DFT-r2SCAN gives CaAl2O4 (space group P-1) a theoretical density of 3.48 g cm⁻³ and an E_coh of 6.26 eV per atom. In the lab, CaAl2O4 (P21/c) shows a density of 2.98 g/cm³.

r²SCAN+U gives NaFeSn2O6 (space group Pm) a magnetic moment of 0.00 μ_B/atom.

DFT-r2SCAN predicts that Cs2RbHgF6 (space group Fm-3m) has a theoretical density of 5.02 g cm⁻³ and an E_coh of 3.12 eV per atom.

DFT-PBE gives RbLiTeO3 (space group P63) an atomic volume of 20.5 Å^3/atom.

DFT-r2SCAN predicts that LiTcO4 (space group P2/c) has a theoretical density of 4.25 g cm⁻³ and an E_coh of 4.90 eV per atom.

DFT-r2SCAN predicts that Li2Cu2GeO5 (space group C2) has an atomic volume of 10.6 Å^3/atom.

DFT-r2SCAN predicts that CeZrAs4 (space group Pmn21) has an enthalpy of formation of -1.04 eV per atom.

DFT-r2SCAN gives Hf6CoIn (space group P4/mmm) a magnetic moment of 0.14 μ_B/atom.

DFT-r2SCAN predicts that MgCo3B2 (space group P6222) (no spin) has an enthalpy of formation of -0.16 eV per atom.

r²SCAN+U gives Li2FeF4 (space group C2/m) a theoretical density of 3.24 g cm⁻³.

DFT-HSE06 gives BaMgBiF (space group P4/nmm) an atomic volume of 27.0 Å^3/atom.

DFT-r2SCAN predicts that RbW3O8 (space group P-3m1) has an atomic volume of 18.1 Å^3/atom.

DFT-HSE06 predicts that Ba2Mn2SnAs4 (space group P-4m2) has a bandgap calculated with the HSE06 hybrid functional of 0.78 eV.

DFT-PBEsol gives MgIr5Be2B2 (space group Cmmm) a theoretical density of 14.38 g cm⁻³ and an electronic density of states at the Fermi level N(EF) of 0.34 per eV per atom.

DFT-PBE predicts that Cr3BC (space group Cmcm) has a shear modulus of 168 GPa and an E-modulus of 423 GPa.

r²SCAN+U gives Y2NiFeO6 (space group P21/c) an atomic volume of 11.0 Å^3/atom.